aluminum metaborate [P6$_3$mc] by r2SCAN meta-GGA → formation energy from the elements -2.69 eV/atom
AlGaLu [Pnma], non-spin-polarized by r2SCAN meta-GGA → formation energy from the elements -0.59 eV/atom
NaZrS2 [P63/mmc] by r2SCAN meta-GGA → formation energy from the elements -1.73 eV/atom
ordered Mg$_{0.8}$Cd$_{0.2}$S [I4/m] by r2SCAN+rVV10 → formation energy from the elements -1.49 eV/atom
IrTlS$_2$ [R$\bar{3}$m] by r2SCAN+rVV10 → formation energy from the elements -0.45 eV/atom
ZnFeO2 [C2/m] by r2SCAN+U → formation energy from the elements -1.50 eV/atom
MoTiB$_2$ [Pmc2$_1$] by r2SCAN meta-GGA → formation energy from the elements -0.85 eV/atom
InTlF$_2$ [C2/c] by r2SCAN+rVV10 → formation energy from the elements -1.88 eV/atom
HfGeTe [P4/nmm], non-spin-polarized by GGA-PBE → formation energy from the elements -0.67 eV/atom
V$_2$LuTl$_3$O$_8$ [P$\bar{3}$m1] by r2SCAN+rVV10 → formation energy from the elements -2.36 eV/atom
P$_4$O$_6$S$_2$ [C2/c] by r2SCAN+D4 → formation energy from the elements -1.47 eV/atom
tantalum carbide [P6$_3$/mmc] by r2SCAN+rVV10 → formation energy from the elements -0.37 eV/atom [experimental value: TaC (Fm-3m): formation enthalpy -142 kJ/mol, or -0.736 eV/atom (298 K)]
GaNa$_2$BO$_4$ [Pc] by r2SCAN meta-GGA → formation energy from the elements -2.19 eV/atom
Li3BaCuSe3 [Pmm2] by r2SCAN+rVV10 → formation energy from the elements -1.40 eV/atom
Sb2Te2Se [P21/m] by r2SCAN+rVV10 → formation energy from the elements -0.18 eV/atom
NiCo$_2$GdB$_2$ [Cmmm] by r2SCAN meta-GGA → formation energy from the elements -0.40 eV/atom